DFT results

MnCdCu₄Si₂Se₈ [#6] | PET-OMat-S+D3(BJ) (machine-learned potential) | bulk modulus B 68 GPa
MgCdZn₂O₄ [#38] | MACE-MPA-0+D3(BJ) (machine-learned potential) | bulk modulus B 102 GPa
rock-salt InN [Fm-3m] | PBE | bulk modulus B 161 GPa; vs measured: bulk modulus = 163 GPa (rock-salt, high-pressure phase, zero-pressure value, energy-dispersive XRD)
Ba₂GaSbO₆ [#123] | LDA | bulk modulus B 158 GPa
InGaAl2Sb4 [Pmm2] | LDA | bulk modulus B 54 GPa
CuAu-type In₀.₅Ga₀.₅As | PBE | bulk modulus B 54 GPa
AlB₄N₅ [#160] | GFN1-xTB (tight binding) | bulk modulus B 292 GPa
Mg3CdZn2Te6 [P3m1] | PBEsol | bulk modulus B 41 GPa